DFT results

crystal	space group	method	total energy with respect to the Pmma-ordered phase [meV per atom]
Sc2CoNiZn2	C2/m	PET-OMat-S (machine-learned potential)	-4.039